Calculations on Co4Sb3AsS4 (No. 1) with optB88-vdW+U (remark: doubtful: it includes the strain energy of another functional's geometry) yield an energy of mixing ΔE_mix (reference states: CoAsS and CoSbS, both in space group Pca21) of 13.28 meV atom⁻¹.